DFT results

According to SevenNet-l3i5 (machine-learned potential), Fe3CoMn2 in P4/mmm (at 2.5 GPa) has a cell volume per atom of 11 Å3/atom.
At the r²SCAN+D3(BJ) level, half-Heusler LiCdP in F-43m shows a cell volume per atom of 18 Å3/atom.
At the r2SCAN meta-GGA level, rhombohedral HgCdSTe in R3m shows a cell volume per atom of 30 Å3/atom.
At the rVV10 level, monoclinic SiSH2 in Cm shows a cell volume per atom of 18 Å3/atom.
At the GAM level, monoclinic Ba2Ca2SiGeTe8 in Pm shows a cell volume per atom of 38 Å3/atom.
According to DFT (PBEsol), tetragonal TiFeCoSi in I-4m2 has a cell volume per atom of 11 Å3/atom.
According to DFT (PBEsol), BeZn3S4 in R3m has a cell volume per atom of 18 Å3/atom.
At the r2SCAN meta-GGA level, orthorhombic CuSnSb2 in Cmmm shows a cell volume per atom of 24 Å3/atom.